Formula  Symmetry  Functional  Remark  Orientationally averaged electronic relative permittivity ε_r,∞  Zero-frequency electronic refractive index (directional average)
Sr4SbAsBr2  I-4m2  SOGGA  doubtful  7.254  2.693